formula & system & theory & remark & E$_{B}$(Al 2p3/2) (adsorbate-free surface E$_{vac}$ = 0, calibrated to one experimental line) [eV] \\
\hline
bare amorphous Al2O3 & surface Al atom (bonded to 4 O, and to Cl of the adsorbate; 1.0 Å below the adsorbate-free surface's top heavy atom) beside intact adsorbed BCl3, coverage 0.90 per nm² & PBEsol ΔSCF on r2SCAN+rVV10 geometries & its lab check passed, but had no case like this; one small patch, and a learned potential made the glass; its calibration, in a metal, may not carry over; at best metastable, as a reacted form is lower; a bond of the surface opens & 80.64 \\
partially F-terminated AlN(0001) (three F to every four top Al atoms) & surface Al atom (bonded to 3 N, and to Cl of the adsorbate; 1.8 Å below the adsorbate-free surface's top heavy atom; one of 2 alike) beside intact adsorbed SiH2Cl2, at a coverage of 1.00/nm² & PBEsol ΔSCF on r2SCAN+rVV10 geometries & its lab check passed, but had no case like this; the slab has an unscreened polarization field; the slab's own field lowers the top's lines by roughly 0.55 eV against the substrate's; its calibration, in a metal, may not carry over; at best metastable, as a reacted form is lower; a bond of the surface opens & 80.24 \\